compound  space group  method  states at the Fermi level [per eV per atom]
CuNiCo4Se8  F-43m  r2SCAN  0.54